{"compound": "gaseous Ti(C5Me5)(NH2)3", "method": "PBE0-D3(BJ)", "dipole moment [D]": 1.09, "HOMO energy [eV]": -6.07, "calculated HOMO-LUMO gap [eV]": 5.73, "zero-point energy [kJ/mol]": 783.4, "standard entropy at 298 K [J/(mol K)]": 592, "harmonic wavenumber of the strongest infrared band [cm-1]": 682}
{"compound": "gaseous SrF2", "system": "name: strontium difluoride", "method": "ωB97M-V without VV10//ωB97X-D3(BJ)", "dipole moment [D]": 5.79}
{"compound": "Mg + Cd system (two neutral atoms in free space)", "system": "μ < 0 if Cd is δ−, lowest-energy electronic solution found", "method": "scalar-relativistic r2SCAN", "dipole moment (0.5 Å apart) [D]": 0.67, "dipole moment (0.6 Å apart) [D]": 1.39, "dipole moment (0.7 Å apart) [D]": 1.39, "dipole moment (0.8 Å apart) [D]": 1.39, "dipole moment (0.9 Å apart) [D]": 0.29, "dipole moment (1 Å apart) [D]": -0.52}
{"compound": "an isolated pair of neutral Tc and Ru atoms", "system": "lowest electronic state found, positive if the Ru end is positive", "method": "scalar-relativistic r2SCAN", "dipole moment (0.3 Å apart) [D]": 0.20, "dipole moment (0.35 Å apart) [D]": -3.40, "dipole moment (0.4 Å apart) [D]": -0.11, "dipole moment (0.45 Å apart) [D]": -0.51, "dipole moment (0.5 Å apart) [D]": -0.59, "dipole moment (0.6 Å apart) [D]": 0.19}